At the r2SCAN+rVV10 level, a neutral In atom on Ga's site in clean GaN(0001)-2×2 with Ga adatoms, strained by −3.0% in its plane (0.99 nm² supercell) (remark: this method missed its lab check) shows a segregation energy from the fifth atomic layer to an adatom's place (negative if favourable) of -1.72 eV, a segregation energy from the fifth atomic layer to the top atomic layer (a site that bears an adatom) (negative if favourable) of -0.93 eV, a segregation energy from the fifth atomic layer to the top atomic layer (a threefold site) (negative if favourable) of -0.76 eV and a seg. energy (5th → 3rd atomic plane, negative if the 3rd is preferred) of -0.04 eV.